Crystal & Space group & Case & Functional & Remark & Result \\
\hline
tetragonal PbCdO2 & P4mm & at 4.5 GPa & GLLB-SC & - & hole mass (harmonic mean over directions) 0.514 m_e \\
monoclinic FeBiSc2O6 & Cm & - & PBE & doubtful & hole mass (harmonic mean over directions) 1.585 m_e \\
monoclinic Ge2Sc2S2Te3 & Cm & at 1.5 GPa & WC & - & hole mass (harmonic mean over directions) 0.365 m_e \\
Pb2HfTiO6 & Amm2 & - & PBEsol & - & hole mass (harmonic mean over directions) 0.540 m_e \\
orthorhombic ordered Sn0.5Si0.5O2 & Cmmm & - & AM05 & - & hole mass (harmonic mean over directions) 1.411 m_e \\
trigonal ordered Cd0.5Zn0.5Te & P3m1 & +2% biaxial strain in the (0001) plane & r2SCAN & - & hole mass (harmonic mean over directions) 0.254 m_e; energy relative to the unstrained cell 5.944 meV/atom; mean in-plane stress, positive in tension 1.546 GPa \\
rhombohedral ZnSb2TiS6 & R3 & - & PBEsol+U & - & hole mass (harmonic mean over directions) 0.603 m_e \\
orthorhombic WTiO5 & Pmc21 & - & r2SCAN & doubtful & hole mass (harmonic mean over directions) 1.836 m_e \\
monoclinic AlGaInN3 & Cm & -1.2% biaxial strain in the (010) plane & PBE & - & hole mass (harmonic mean over directions) 0.542 m_e; energy relative to the unstrained cell 3.849 meV/atom; mean in-plane stress, positive in tension -3.875 GPa \\
monoclinic Sn2BiKO6 & C2/m & - & r²SCAN+D3(BJ) & doubtful & hole mass (harmonic mean over directions) 1.315 m_e \\
trigonal ordered Mg0.5Zn0.5Se & P3m1 & - & PBEsol & - & hole mass (harmonic mean over directions) 0.334 m_e; shear modulus (Hill average) 19.17 GPa; Young's modulus (Hill average) 51.54 GPa; elastic constant C11 82.40 GPa; elastic constant C12 43.36 GPa \\
NaReO4 & I41/a & +1.2% biaxial strain in the (001) plane & WC & - & hole mass (harmonic mean over directions) 3.056 m_e; energy relative to the unstrained cell 0.488 meV/atom; mean in-plane stress, positive in tension 0.586 GPa \\